Simulation summary

When an O vacancy with added 2 H near the interface of amorphous HfO2 on amorphous InGaZn4O7 (0.2 Å into the amorphous HfO2 from interface 1) is calculated with HISS (remark: one site in one model; shallow levels aren't counted; the passivant doesn't stay bonded at the defect; the defect moves or rebonds away from this site), the stable charge across the gap of amorphous InGaZn4O7 is 4 e.
We ran HSE06 on near-interfacial V_O in an amorphous Al2O3/InGaZn4O7 bilayer, both layers amorphous (0.2 Å into the amorphous Al2O3 from interface 1, at a site bonded to 1 Al + 1 Ga + 2 Zn) (remark: one site in one model; shallow levels aren't counted; a nearby site is lower; a lower state of another sort isn't counted; a lower structure may be missing) and found that its stable charge across the gap of amorphous InGaZn4O7 is 2 e.